Computed values

We ran linear response in PBEsol on MnP-type rhodium monoarsenide and found that its λ is 0.41.